A (3 1 1̄)-oriented surface of Ba₂LaMoO₆ (C2/m, #12) (outermost layer O, subsurface O and O) was studied in r2SCAN+U, where its surface formation energy equals 0.8 J m-2.
Within r2SCAN+rVV10 with HSE06 band edges, B_Si in Al₂SiTe (I4̄2d, #122) is found to have an acceptor ionization energy (0/-1) of 0.04 eV and a (0/-1) acceptor level below the conduction band of 1.54 eV.